When NaCrSi2O6 (C2/c) is calculated with r²SCAN, the elastic constant C33 is 305 GPa, the elastic constant C44 is 75.3 GPa and the elastic constant C66 is 103 GPa.